We ran r²SCAN on a (31-1)-oriented surface of In1 Sr2 Zn2 (space group C2/c) and found that its specific surface energy is 0.7 J m⁻². When Be2 Cd1 S3 (space group Fdd2) is calculated with r2SCAN+rVV10, the electron DOS mass is 0.44 mₑ, the hole density-of-states effective mass is 1.40 mₑ, the smallest splitting between the lowest and next conduction bands near the conduction band minimum is 0.24 eV, the electron effective mass in the lightest direction is 0.33 mₑ, the m*e along the heaviest axis is 0.72 mₑ and the energy of the lowest opposite-spin conduction state above the conduction band minimum is 0.00 eV. We ran RPBE on a (01-12)-oriented surface of As1 Sc3 Te2 (space group R-3m) and found that its RPBE E_ads(NH3, molecular) is -0.78 eV. When B4 Cr1 Y1 (space group Pbam) is calculated with r2SCAN+rVV10, the total magnetic moment per atom is 0.0 μB/atom. When ScPd6Ga (space group Cmmm) is calculated with r²SCAN, the total magnetic moment per atom is 0.0 μB/atom. When a (0001)-oriented surface of Pd1 Si1 Sr1 (space group P63/mmc) is calculated with r²SCAN, the work function Φ is 1.8 eV. When a (011)-oriented surface of Au1 Ca1 La1 Si3 (space group Fmmm) is calculated with r²SCAN, the work function Φ is 3.0 eV. When CrTiO4 (space group Cmmm) is calculated with r2SCAN+U, the calculated band-gap energy is 0.0 eV. When Au3 Ga2 Pt1 (space group Cmc21) is calculated with r²SCAN, the mean atomic volume is 17 Å^3/atom. We ran the study of a defect (r2SCAN, against HSE06's band edges) on Co in an interstitial position (Co_{i}) in Ba1 Na1 Sn1 (space group Imm2) and found that its defect formation energy (DFE) with EF at the center of the band gap, under defect-favoring growth conditions is 1.45 eV and its interstitial formation energy at mid-gap (elemental reference) is 1.45 eV. When Te3 Y4 Zn1 (space group R-3m) is calculated with r2SCAN+rVV10, the mean atomic volume is 28 Å^3/atom. We ran r²SCAN on AlB2-type NbB2 and found that its ρ_calc is 6.87 g/cc, its crystal binding energy relative to isolated atoms is 7.03 eV per atom and its total density of states (TDOS) at EF is 0.33 per eV per atom. In the lab, it shows a density of 6.97 g/cm³ (hexagonal) and a cohesive energy of 7.05 eV per atom (hexagonal, atomization energy from thermochemical data at 298 K). We ran RPBE on the (0001) surface of Ni2SbTe2 (space group P63/mmc) and found that its adsorption energy of COOH calculated with the RPBE functional is 0.86 eV, its adsorption energy of HCOO calculated with the RPBE functional is 0.66 eV and its DFT-RPBE adsorption energy of COOH relative to that of HCOO is 0.201 eV. When Ag1 As1 O3 (space group R-3) is calculated with HSE, the hole Fermi surface complexity factor (HSE06) is 9.7, the mh* in the lightest direction (HSE06) is 1.02 mₑ, the HSE06 hole effective mass along the heaviest direction is 2.46 mₑ, the minimum vertical separation between the two highest valence bands near the VBM (HSE06) is 0.00 eV, the assured HSE06 complexity factor for holes is 5.7 and the assured hole DOS mass mdh calculated with the HSE06 hybrid functional is 5.23 mₑ. When Ru2Ir (space group Cmcm) is calculated with r²SCAN, the Wulff shape elongation is 1.03, the flatness of the Wulff construction is 1.033, the area-averaged γ of the equilibrium crystal shape (ECS) is 3.06 J m⁻², the ΔEf (5 nm particle) is 0.275 eV per atom and the Wadell sphericity of the Wulff polyhedron is 0.95. We ran r2SCAN+rVV10 on a (001)-oriented surface of Au1 Cd24 Hg7 Te32 (space group P-42m) and found that its specific surface energy is 0.5 J m⁻². When La2ZnTiO6 (space group P21/c) is calculated with NEVPT2, the position of the ³T_2(³F) band of Ni²⁺ is 1.128 eV, the Ni²⁺ ³T_1(F) absorption band energy is 2.01 eV and the energy of the ³T_1(³P) absorption band of Ni²⁺ is 3.71 eV. When Ca3 O32 P8 Sn1 V4 (space group Cm) is calculated with r2SCAN+U, the formation energy is -2.7 eV per atom. We ran r²SCAN on a (010)-oriented surface of La3 Lu1 Se6 (space group Pnnm) and found that its specific surface energy is 0.7 J m⁻². When the (116) surface of CoCd3In8Sn4As16 (space group I-4m2) is calculated with r2SCAN+rVV10, the specific surface energy is 0.8 J m⁻². We ran r2SCAN+rVV10 on Ge8 Sn3 Te12 V1 (space group Cm) and found that its formation energy is -0.1 eV per atom. We ran r2SCAN, of the electrons alone, at long wavelengths on ordered Hf0.5Zr0.5O2 (space group P21/c) and found that its birefringence is 0.127 and its n is 2.126. We ran r²SCAN on the (111) surface of Hf2TcGa2 (space group P4/mbm) and found that its specific surface energy is 2.2 J m⁻². When SrAl2O4 (space group C2) is calculated with r2SCAN, of the electrons alone, at long wavelengths, the birefringence is 0.020 and the n is 1.659. Experimentally, SrAl2O4 (P21) has a refractive index of 1.663 (at 589 nm, greatest principal value).